Simulation summary

Q: What does r²SCAN+rVV10 give for SiH3(NMe2) adsorbed on amorphous SiO2 with 4.1 Si-CH3 per nm² (coverage 0.69 per nm², intact) (remark: one small patch, and a learned potential made the glass)?
A: The smallest interatomic distance between non-bonded adsorbate Si and surface O atoms is 3.20 angstrom and the largest Δd(Si-H) on adsorption is -0.014 angstrom.

Task: estimate the r²SCAN+rVV10 result for SiH4 adsorbed on hydroxylated α-Al2O3(0001), with 15.3 bridging OH per nm² (coverage 0.73 per nm², intact).
Answer: smallest interatomic distance between non-bonded adsorbate Si and surface O atoms 2.96 angstrom and largest Δd(Si-H) on adsorption 0.006 angstrom